Computed values

[DFT-r2SCAN] Nb2MoO8 (C2/m): mean distance from the Nb site to its 5 nearest neighbours = 1.948 Å